AgCu2TaTe4 (P-42m) by r2SCAN+rVV10 -> total magnetic moment per atom 0.00 μB/atom
rhombohedral MgZr₂Nb₂Al₅ (R3̄m), compare: mixture by RPBE -> RPBE equilibrium volume 18.26 A^3/atom, RPBE formation energy -0.356 eV/atom
monoclinic GdO(OH) (P2₁/m) by DFT (r2SCAN) -> calculated energy band gap 4.37 eV
cubic AcB₆ (Pm3̄m), interstitial H atom by DFT (r2SCAN) -> interstitial hydrogen binding energy -1.63 eV, volume change on inserting one H atom 3.3 Å^3, net cell magnetic moment change ΔM for one added H atom 0.00 Bohr magnetons
tetragonal LiWAsO₆ (P4₂nm) by DFT (r2SCAN) -> incompressibility 172 GPa
monoclinic PbCd₃Si₂O₉ (P2₁/c), Na substitutional on Cd by derived from HSE06, and from the study of a defect (r2SCAN, against HSE06's band edges, with one trapped carrier's self-interaction removed) -> depth of the dopant acceptor level from the nearest band edge 1.13 eV
cubic PbF₂(331) surface (Fm3̄m) by r2SCAN+rVV10 -> surface energy γ 0.39 J/m^2
K2TeO3 (P-3) by r2SCAN+rVV10 -> incompressibility 31 GPa
Ag6Mo2O9 (R-3m) by DFT (r2SCAN) -> mass per unit volume 6.35 g/cm3, formation energy with respect to competing phases 51 meV per atom, cohesion energy 4.24 eV/atom
orthorhombic Ce₄CuO₉ (Fmmm) by DFT (r2SCAN) -> calculated energy band gap 0.98 eV
orthorhombic Ba₂BiAlS₅(010) surface (Pnma) by r2SCAN+rVV10 -> surface energy γ 0.55 J/m^2
PtCu3Be4 (Im-3m), (110) surface by DFT (r2SCAN) -> surface energy γ 1.75 J/m^2